crystal	symmetry	case	measured	method	remark	result
hcp gold(112̄0) surface	-	8.5 Å film	Au (Fm-3m): mean surface energy = 1.37 J/m²	HSE	doubtful: it includes the strain energy of another functional's geometry	surface energy 0.9 J/m²
Sc₃Te₂Se₂	P1̄	Ga_Sc (next to 3 Se and 3 Te), 1 in 12	-	HSE	-	density of states within about 0.4 eV of the Fermi level 0.212 states/eV per atom
Ta₆Mo₂W₃Co	Immm	-	-	r²SCAN	-	density 15.99 g/cm³; mean distance to the nearest neighbour 2.756 Å; lattice constant a 4.525 Å; lattice constant b 6.389 Å; lattice constant c 13.56 Å; mean distance from Mo to its 8 nearest neighbours 2.771 Å
CdHg₂STe₂(100) surface	Imm2	8.9 Å film	-	GGA-PBEsol	-	surface energy 0.2 J/m²
Mn₆BGe₂	P31m	neutral Mn_Ge, 27-atom cell, from the pure elements	-	PET-OMat-S (machine-learned potential)	-	formation energy 1.1 eV
Ca₂CdO₃(001) surface	Immm	5.0 Å film	-	HSE	-	surface energy 1.7 J/m²
RuIr₂Si₂	P3̄m1	-	-	GGA-PBEsol	-	bulk modulus 256 GPa
SrMg₂O₃(010) surface	Immm	4.1 Å film	-	HISS+SOC	-	electron affinity 1.3 eV
lanthanum diarsenide(001) surface	P2₁/c	5.1 Å film	-	HISS+SOC	-	calculated smallest direct gap 0.686 eV
Sc4RuCo	I422	-	-	MACE-MPA-0 (machine-learned potential)	-	shear modulus (Hill average) 26.59 GPa; Young's modulus (Hill average) 71.66 GPa; elastic constant C11 130.9 GPa; elastic constant C12 78.03 GPa; elastic constant C13 41.76 GPa; elastic constant C33 125.4 GPa
Au₅Ag₄Zn₄(110) surface	I4/m	21.3 Å film	-	r²SCAN	-	calculated band gap 0.0 eV
InAl₄PSb₄(100) surface	I4̄	19.2 Å film	-	HSE	-	ionization potential 5.3 eV
chromium aluminium carbide	R3m	-	-	HSE	doubtful: it includes the strain energy of another functional's geometry	formation energy 0.3 eV per atom
orthorhombic perovskite yttrium orthoscandate(001) surface	-	8.1 Å film	-	r2SCAN+D3(BJ)	-	ionization potential 6.1 eV
NiAg2Zn5	I4/mmm	(100) surface, 10.0 Å film	-	r²SCAN	-	density of states within about 0.2 eV of the Fermi level 0.274 states/eV per atom
calcium monoaluminate	P2₁/m	Ga_Ca, 1 in 4	-	HSE	doubtful: it includes the strain energy of another functional's geometry	substitution energy 5.5 eV
Pb₄CdS₅(001) surface	I4/m	11.7 Å film	-	r²SCAN	-	ionization potential 4.7 eV
ZrAgAl	-	film, in (001) orientation,, about 11 Å thick (on the ordered crystal's own axes)	-	GGA-PBEsol	-	lattice constant a 3.100 Å; lattice constant b 16.02 Å; mean distance to the nearest neighbour 2.707 Å; height between the outermost atoms 8.979 Å
CdHgSSe	Pmn2₁	neutral S_Se, 32-atom cell, from the pure elements	-	PET-OMAD-S+D3(BJ) (machine-learned potential)	-	formation energy -0.3 eV
V₂Mo₂Ge₃Si₅	Amm2	W_V (next to 3 Ge and 7 Si), 1 in 6	-	rev-vdW-DF2	-	density of states within about 0.4 eV of the Fermi level 0.338 states/eV per atom
InGa₇As₈	Pm	neutral In_Ga (site 2 of 7), 32-atom cell, from the pure elements	-	optPBE-vdW	doubtful: it includes the strain energy of another functional's geometry	formation energy 0.6 eV
Be3HgZn2Te6	P3m1	neutral Be vacancy (site 2 of 3), 36-atom cell, from the pure elements	-	r²SCAN	-	formation energy 1.6 eV
Al₂V₂O₇(001) surface	C2/c	14.5 Å film	-	HISS	-	largest spin moment on one atom 0.859 μB
BaMnIrAs2	I-4m2	(100) surface, 3.9 Å film	-	r²SCAN	not the ground state	surface energy 0.8 J/m²
Zr₃N₂	R3m	neutral v_N (site 2 of 2), 35-atom cell	-	HSE12s	-	density of states within about 0.4 eV of the Fermi level 0.473 states/eV per atom
Ti₄AgIn₃	I4/mmm	neutral v_Ag, 32-atom cell	-	r²SCAN	-	density of states within about 0.4 eV of the Fermi level 0.989 states/eV per atom
silver orthothiophosphate	Pmn2₁	Se_Ag (site 1 of 2), 1 in 12	-	PET-OMat-S+D3(BJ) (machine-learned potential)	-	substitution energy 1.1 eV
Al₆N₂P₃As	Cm	neutral P_N (site 2 of 2), 36-atom cell, from the pure elements	-	optPBE-vdW	doubtful: it includes the strain energy of another functional's geometry	formation energy 1.6 eV
Sr2CuAu3Sn4	P1	-	-	WC	-	calculated band gap 0.0 eV
Nb₄AlC₃ MAX phase	-	Si_C (site 1 of 2), 4.17% Si	-	HSE	-	density of states within about 0.4 eV of the Fermi level 0.256 states/eV per atom
cubic double perovskite strontium aluminum tantalate	-	-	-	GW (G0W0@PBE)	-	calculated widest gap near the Fermi level 5.442 eV; calculated gap between filled and empty levels 5.442 eV
PdCuSn4	Fmmm	Ag substituting for Cu, 1 in 4	-	PET-MAD-S 1.6 (machine-learned potential)	-	substitution energy -0.2 eV